Calculated properties

Crystal  Symmetry  Case  Functional  Remark  Result
AlH2(MeCp) adsorbed on Al-terminated D023-ZrAl3(110)  -  -  rev-vdW-DF2  this method missed its lab check on binding energies  ΔG_ads (harmonic approximation, 200 °C, 10 Pa) -1.14 eV; ΔG_ads (harmonic approximation, 300 °C, 10 Pa) -0.85 eV; ΔG_ads (harmonic approximation, 400 °C, 10 Pa) -0.55 eV
gas-phase ion-pair formation e⁻ + Ru(NH2)(hfac)(CO)2 → Ru(NH2)(hfac)(CO)⁻ + CO⁺ + e⁻  -  hfac: hexafluoroacetylacetonato  ωB97M-V//ωB97X-D3(BJ)  not checked against measurements  reaction threshold energy from thermochemistry at 0 K 13.24 eV
beta-N4Si3  P63/m  Ta_{i} center, total magnetic moment 1 μB for q = 0 and 0 μB for q = -1, metastable configuration at q = -1  DD-r²SCAN  one charge is never the lowest (negative U)  (0/−) acceptor level above the valence band 5.96 eV; (0/−) acceptor level below the conduction band 0.99 eV
Ge(110) with one F on each top Ge atom  -  etch step (*Ge)GeF3 + Cl2(g) → *GeCl + GeClF3(g) (Cl2 breaking the last Ge-Ge back bond; once the site has reacted with 2 F2), periodic surface cell, 1.36 nm² in area  rev-vdW-DF2//r²SCAN+rVV10  not checked against measurements  ΔE_rxn (separated reactants → separated products) -2.65 eV